DFT results

formula & case & method & remark & charge state of lowest formation energy for E$_{F}$ at the MoS$_{2}$ monolayer VBM [e] & stable charge state with the Fermi level at the conduction band minimum of monolayer MoS$_{2}$ [e] \\
\hline
an S vacancy with added 2 F near the interface of amorphous Al2O3 on monolayer MoS2 & 1.5 Å into the monolayer MoS2 from interface 1 & r2SCAN+rVV10 & one site in one model; shallow levels aren't counted; includes a wider rearrangement of the stack; its depth differs with its charge & 0.00 & -1 \\